Simulation summary

Compound & Symmetry & Case & Functional & Remark & Result \\
\hline
Al(N(CH3)2)2 adsorbed on Al/Cu-terminated η2-CuAl(001) (axes b < c < a) & - & - & rev-vdW-DF2 & - & shortest bond from adsorbate Al to surface Al 2.51 Å; shortest bond from adsorbate Al to surface Cu 2.61 Å; shortest bond from adsorbate N to surface Al 2.06 Å; Al-N bond length within the adsorbate 1.95 Å; C-N bond length within the adsorbate 1.48 Å \\
MoSi$_2$ & #139 & (001) cleavage through a layer of substitutional Se on Si sites, C11b, Se areal density 2.44 atoms/nm², i.e. 1 per 4 primitive cells of the cleavage plane, no net charge, cleavage between layers separated by 1.33 Å, symmetric Si termination & r²SCAN & - & traction (at a rigid opening of 0.25 Å) 23.4 GPa; traction (at a rigid opening of 0.45 Å) 29.2 GPa; traction (at a rigid opening of 0.54 Å) 29.7 GPa; traction (at a rigid opening of 0.65 Å) 28.9 GPa; traction (at a rigid opening of 0.9 Å) 23.7 GPa; traction (at a rigid opening of 1.4 Å) 13.3 GPa \\
amorphous multicomponent oxide with In, Ga and Zn cations in a mole ratio of 2:3:1 & - & In atom (neighbours O at 2.01, 2.06, 2.08, 2.16 and 2.58 Å; nearest metal Zn at 2.79 Å), defect-free, melt-quenched sample 8 & LAK ΔSCF on r2SCAN geometries & not checked against measurements; a learned potential made the glass & core-level In 3d binding-energy shift (relative to its element's mean in the defect-free film) -0.08 eV \\
excess Rh atom in non-crystalline As$_2$Se$_3$ & - & charge state -1, averaged over the lowest-energy site in each cell & r²SCAN & a learned potential made the glass; the guest binds to a flaw of the glass in some cells & Bader charge of Rh 0.21 e; net spin moment 0.0 μB \\
bare AlN(10-10) & - & Cl atom (in Cl3Si; bonded to Si, and to Al of the surface; Cl-Si 2.14 Å, Cl-surface Al 2.42 Å) of the adsorbed product of the step Si2Cl6 → SiCl3* + SiCl3* (SiCl3 = trichlorosilyl), coverage 1.08 per nm² & r2SCAN ΔSCF on r2SCAN+rVV10 geometries & its lab check passed, but had no case like this; the product may have lower forms & core-level Cl 2p3/2 binding energy (from the vacuum level of the adsorbate-free surface, calibrated to one measured line) 205.78 eV \\
AlH$_2$I* → AlH$_2$* + I* on the Al-terminated D0₂₃ ZrAl$_3$(110) surface & - & - & RPBE//rev-vdW-DF2 & - & activation barrier from the adsorbed reactant 0.18 eV; energy of the transition state relative to the gas-phase reactant -1.59 eV \\
K-site-substituted KTaO$_3$ in the perovskite structure (4 Na per 8 f.u.) & - & one quasi-random cell, stress-free, space group Pmmm, pseudocubic axes a ≤ b ≤ c & PBEsol & not checked against measurements; functionals give different space groups; the soft mode is very sensitive to the pseudopotentials; includes local shifts around the defects & ionic polarization from formal charges 0.0 μC/cm² \\
NaCl & #225 & tensile loading in the [111] direction, uniaxial stress state & r²SCAN & past the first instability in r2SCAN & distance between the Na-Cl neighbours that the load stretches most (at 52.5% tensile strain) 3.367 Å; distance between the Na-Cl neighbours that the load stretches most (at 55% tensile strain) 3.407 Å; distance between the Na-Cl neighbours that the load stretches most (at 57.5% tensile strain) 3.449 Å; distance between the Na-Cl neighbours that the load stretches most (at 60% tensile strain) 3.491 Å \\
amorphous ternary oxide containing gallium and zinc in a mole ratio of 5 to 1 & - & Ga atom (bonded to 4 O at 1.81 to 1.88 Å) (the highest in coupling of 4 such), defect-free, melt-quenched sample 6 & r²SCAN & such values missed their lab check; a learned potential made the glass & quadrupole coupling C_Q of ⁷¹Ga 24.5 MHz; field-gradient asymmetry η 0.23 \\
C$_2$H$_5$(ads) → CH$_3$(ads) + CH$_2$(ads) on mixed-terminated (Co/Si) CoSi$_2$(110) & - & - & harmonic transition-state theory on r2SCAN+rVV10//rev-vdW-DF2 & the same calculation in rev-vdW-DF2 missed its lab check on barriers & log10 of the forward rate constant in s⁻¹ (200 °C) -1.8; log10 of the forward rate constant in s⁻¹ (300 °C) 0.8; log10 of the forward rate constant in s⁻¹ (400 °C) 2.6; log10 of the backward rate constant in s⁻¹ (300 °C, per site at unit coverages) -3.1 \\
NbN & #187 & point defect Li$_{Nb}$ & r²SCAN & not checked against measurements & solution energy (against bulk Li and bulk Nb) 2.30 eV \\
IrO$_2$ & #136 & zirconium diffusion via vacancies, on the Ir sublattice, in a pair with one Ir vacancy & r²SCAN & not checked against measurements; a structure wasn't relaxed in its final electronic state; activation energies built on it missed their lab check & migration barrier (along [001]) 4.96 eV; upper bound on the migration barrier (in all three dimensions) 5.09 eV; top of the highest hop in which the guest moves (above the lowest guest-vacancy pair) 2.71 eV \\
H transfer to the surface (SiH$_3$Cl* → SiH$_2$Cl* + H*) on the Si-terminated (112) slab of tetragonal WSi$_2$ with a preadsorbed F layer of 16.9 atoms nm⁻² & - & lateral cell area: 1.24 nm² & r2SCAN+rVV10//rev-vdW-DF2 & the same calculation in rev-vdW-DF2 missed its lab check on clean surfaces' barriers; the layer has a lower arrangement that the search missed; the barrier may be too high, as the path starts above the reactants' lowest state; the surface itself rearranges; the layer rearranges into a higher form than its reference, and a lower one may exist; may include a further rebuilding of the surface; the clean surface's value is doubtful & energy of the transition state less that on the clean surface, both relative to the gas 2.15 eV \\
MoS$_2$ & - & Mo PKA, polytype 2H, knock-on atom with 6 bonds to S, 150-atom box at 0 K, r2SCAN+rVV10 cell parameters, knock-on direction roughly 3° from [0001] and 48° away from heading toward a bonded neighbor, S atom 4.7 Å ahead lying 0.2 Å off the launch axis & r2SCAN molecular dynamics & - & greatest kinetic energy of any other atom (after a recoil of 6.91 eV) 0.8 eV; greatest kinetic energy of any other atom (after a recoil of 11.9 eV) 1.4 eV; greatest kinetic energy of any other atom (after a recoil of 14.3 eV) 2.6 eV; greatest kinetic energy of any other atom (after a recoil of 15.7 eV) 1.9 eV; greatest kinetic energy of any other atom (after a recoil of 17.2 eV) 2.7 eV \\
baddeleyite-type HfO$_2$ & - & Sr$_{Hf}$–W$_{Hf}$, charge -1, spin 1/2, about C1 symmetry, nucleus: O with 3 Hf at 2.08 to 2.37 Å, 1 W at 2.23 Å and 1 O at 2.33 Å, 2.23 Å from the atom with the most spin & HSE06 & - & principal ¹⁷O hyperfine value (smallest in size) 0.56 MHz; principal ¹⁷O hyperfine value (middle in size) 2.88 MHz; principal ¹⁷O hyperfine value (largest in size) -7.66 MHz; core-polarization part of the isotropic ¹⁷O hyperfine coupling 0.85 MHz \\
InAl$_7$N$_8$ & #8 & point defect K$_{i}$, ordered alloy & HSE06 & - & distance from the K atom to its nearest neighbour, N (charge +1) 2.19 Å \\